formula  case  theory  remark  substrate work function before coating [eV]
bare Ir(111) substrate  ordered monolayer of the thiol C12H23F3S (R-SH → RS* + ½ H2, R = 12,12,12-trifluorododecyl), molecules packed at 3.93 per nm², 1 to a cell  rev-vdW-DF2  not checked against measurements  5.78
bare Al(111) substrate  ordered monolayer of the phosphonic acid C10H6F17O3P (R-PO(OH)2 → RPO3H* + ½ H2, R = 1H,1H,2H,2H-perfluorodecyl), molecules packed at 2.42 per nm², 1 to a cell  optB88-vdW on rev-vdW-DF2 geometries  not checked against measurements; noisy by about 0.05 eV  4.23